Calculated properties

Task: estimate the r2SCAN result for Cl substituting for Se (site 4 of 5) in a sheet of Sn3SSe5 (1 in 15).
Answer: cell length a 3.823 Å, b lattice parameter 19.77 Å, thickness t measured between outermost atomic centres 3.253 Å, doped-site bond distance d_avg, averaged over the 3 nearest neighbours 2.812 Å and relative change in area per atom 0.345 %

Q: What does PET-OMat-S (machine-learned potential) give for the orthorhombic SnPb2SiCGe3(010) surface [Amm2, #38] (slab thickness = 16.6 Å)?
A: The surface energy γ is 0.6 J/m^2.